[r²SCAN] Mo2Nb (10-10) in P-3m1, 3.9 Å thick layer: density of states within about 0.2 eV of the Fermi level = 1.081 states/eV per atom
[rev-vdW-DF2] 3R-NbSe2, ultrathin sheet, thickness of 2 layers: density of states within about 0.2 eV of the Fermi level = 0.881 states/eV per atom
[GGA-PBEsol] covellite CuS (0001), 13.7 Å thick layer: density of states within about 0.2 eV of the Fermi level = 0.238 states/eV per atom
[RPBE] NiTiSi2 (001) in Pmmn, 9.7 Å thick layer: density of states within about 0.2 eV of the Fermi level = 0.708 states/eV per atom
[PW91] AlCu2Ti (110) in P4mm, 10.3 Å thick layer: density of states within about 0.2 eV of the Fermi level = 0.768 states/eV per atom
[GGA-PBEsol] CuAl2 (0001) in P-3m1, 12.4 Å thick layer: density of states within about 0.2 eV of the Fermi level = 0.426 states/eV per atom
[GGA-PBE] SnCdCu2 (11-20) in P-6m2, 8.4 Å thick layer: density of states within about 0.2 eV of the Fermi level = 0.491 states/eV per atom
[optB86b-vdW] CoThSi3 (100) in I4mm, 12.4 Å thick layer: density of states within about 0.2 eV of the Fermi level = 0.416 states/eV per atom
[GGA-PBEsol] rocksalt ZrN (001) in Fm-3m, 13.8 Å thick layer: density of states within about 0.2 eV of the Fermi level = 0.307 states/eV per atom
[DFT-LDA] ZrTe2 in P-3m1, ultrathin sheet, thickness of 2 layers: density of states within about 0.2 eV of the Fermi level = 0.325 states/eV per atom
[PBE+D3(BJ)] TiS2 in P-3m1, ultrathin sheet, thickness of 2 layers (remark: doubtful): density of states within about 0.2 eV of the Fermi level = 0.139 states/eV per atom
[DFT-LDA] ZrTiN in Pmn21: density of states within about 0.2 eV of the Fermi level = 0.515 states/eV per atom
[PBE+D2] Ru, film with its surfaces parallel to the (10-10) planes, thickness t ≈ 9 Å: density of states within about 0.2 eV of the Fermi level = 1.318 states/eV per atom
[GGA-PBEsol] NiSi2, film with its surfaces parallel to the (111) planes, ≈9 Å thick, Si → Pt substitution at the outermost Si sites: density of states within about 0.2 eV of the Fermi level = 0.441 states/eV per atom
[DFT-LDA] PtZrSi2 (100) in Pmn2_1, 8.1 Å thick layer: density of states within about 0.2 eV of the Fermi level = 0.364 states/eV per atom
[DFT-LDA] YCl in R-3m, ultrathin sheet, thickness of 2 layers: density of states within about 0.2 eV of the Fermi level = 1.566 states/eV per atom